First-principles data

| Formula | Case | Functional | Remark | C-H distance in the transition state (breaking bond) [Å] | Magnitude of the transition state's imaginary frequency (rigid slab) [cm-1] | Net Bader charge on the adsorbate in the transition state [e] | Zero-point correction to the forward barrier [eV] |
|---|---|---|---|---|---|---|---|
| reaction Ru(C2H5)Cp(CO)2* → Ru(C2H4)Cp(CO)2* + H* on Ru(0001) precovered with 3.1 C2H5 per nm² | slab area 1.59 × 10⁻¹⁴ cm² per cell | rev-vdW-DF2 | the barrier may be too high, as the path starts above the reactants' lowest state | 1.57 | 966 | -1.10 | -0.20 |
| the reaction EtCpH* → (EtCp)* + H* on Ir(211) | EtCpH: 1-ethylcyclopentadiene | rev-vdW-DF2 | - | 1.46 | 679 | -0.07 | -0.13 |
| bond scission of adsorbed CH2CH that gives C2H2* and H* on molybdenum (110) | - | rev-vdW-DF2 | the saddle is mainly another motion than the bond's breaking | 1.18 | 152 | -1.03 | -0.02 |
| reaction Rh(MeCp)(chd)* → Rh(cyclo[C(CH2)CHCHCHCH])(chd)* + H* on Rh(111) | chd: 1,3-cyclohexadiene | rev-vdW-DF2 | - | 1.43 | 825 | 0.16 | -0.13 |